Calculated properties

Sc4Cu2O (I4/mmm) | DFT (r2SCAN) | G: 26 GPa | Young's modulus (Y): 72 GPa
Ta3B2C (Cmmm) | DFT (r2SCAN) | G: 137 GPa | Young's modulus (Y): 358 GPa
LaCuBeSi2S7 (P31) | DFT (r2SCAN) | G: 23 GPa | Young's modulus (Y): 57 GPa
Sc6Mg2N (Fm-3m) | DFT (r2SCAN) | G: 47 GPa | Young's modulus (Y): 114 GPa
CuBeAlSi2S7 (P31) | DFT (r2SCAN) | G: 27 GPa | Young's modulus (Y): 69 GPa
MnTi3N4 (R-3m) | DFT (r2SCAN) | G: 128 GPa | Young's modulus (Y): 327 GPa
Hf7CuAl (Cmmm) | DFT (r2SCAN) | G: 56 GPa | Young's modulus (Y): 144 GPa
Hf7Ti2CdSn2 (P4/mmm) | DFT (r2SCAN) | G: 57 GPa | Young's modulus (Y): 146 GPa
NiTi2Te4 (C2/m) | DFT (r2SCAN) | G: 35 GPa | Young's modulus (Y): 85 GPa
TiTa3V3Cr5 (Pm) | DFT (r2SCAN) | G: 93 GPa | Young's modulus (Y): 246 GPa
BeGa2SnP4 (I-4) | DFT (r2SCAN) | G: 56 GPa | Young's modulus (Y): 137 GPa
Mg2Pd2Si (C2/c) | DFT (r2SCAN) | G: 29 GPa | Young's modulus (Y): 79 GPa